DFT results

r²SCAN, for the best-conducting or the mean polarisation predicts that Tl7 Tm1 (Fm3̄m, cubic) has a lowest plasmon resonance energy (max-conductivity or avg. polarization) of 10.47 eV.
r²SCAN, for the best-conducting or the mean polarisation gives Y3MgAl (Cmcm) (remark: above a zero of ε1 at 0.45 eV that is too damped to count) a lowest plasmon resonance energy (max-conductivity or avg. polarization) of 12.43 eV.
r²SCAN, for the best-conducting or the mean polarisation gives ZrCoSi (Pnma) (remark: above a zero of ε1 at 0.25 eV that is too damped to count) a lowest plasmon resonance energy (max-conductivity or avg. polarization) of 18.79 eV.
r²SCAN, for the best-conducting or the mean polarisation gives Cr3 Si1 Ti2 (P6₃/mmc, hexagonal) (remark: above a zero of ε1 at 0.78 eV that is too damped to count) a lowest plasmon resonance energy (max-conductivity or avg. polarization) of 20.17 eV.
r²SCAN+rVV10, for the best-conducting or the mean polarisation predicts that Mg1 P2 (C2/m, monoclinic) (remark: above a zero of ε1 at 2.26 eV that is too damped to count) has a lowest plasmon resonance energy (max-conductivity or avg. polarization) of 17.03 eV.
r²SCAN, for the best-conducting or the mean polarisation predicts that PrNi2As2 (P4/nmm) (remark: above a zero of ε1 at 1.50 eV that is too damped to count) has a lowest plasmon resonance energy (max-conductivity or avg. polarization) of 17.06 eV.
r²SCAN+rVV10, for the best-conducting or the mean polarisation gives Ti5Mo3 (C2/m) (wavelength: 633, thickness: 10) (remark: above a zero of ε1 at 2.24 eV that is too damped to count) a lowest plasmon resonance energy (max-conductivity or avg. polarization) of 9.99 eV.
r²SCAN, for the best-conducting or the mean polarisation predicts that Cu3 Te4 Ti1 (P4̄3m, cubic) (remark: above a zero of ε1 at 0.81 eV that is too damped to count) has a lowest plasmon resonance energy (max-conductivity or avg. polarization) of 15.47 eV.
r²SCAN, for the best-conducting or the mean polarisation gives InSnSb (P3m1) (remark: above a zero of ε1 at 0.89 eV that is too damped to count) a lowest plasmon resonance energy (max-conductivity or avg. polarization) of 13.56 eV.
r²SCAN, for the best-conducting or the mean polarisation gives Th4Ge3S (R-3m) (remark: above a zero of ε1 at 1.02 eV that is too damped to count) a lowest plasmon resonance energy (max-conductivity or avg. polarization) of 14.95 eV.
r²SCAN, for the best-conducting or the mean polarisation predicts that Hf4 N6 U1 (Cmcm, orthorhombic) (remark: above a zero of ε1 at 2.28 eV that is too damped to count) has a lowest plasmon resonance energy (max-conductivity or avg. polarization) of 15.26 eV.
PBEsol, for the best-conducting or the mean polarisation predicts that Ta5 W11 (Pm, monoclinic) (wavelength: 633, thickness: 10) (remark: above a zero of ε1 at 2.28 eV that is too damped to count) has a lowest plasmon resonance energy (max-conductivity or avg. polarization) of 23.87 eV.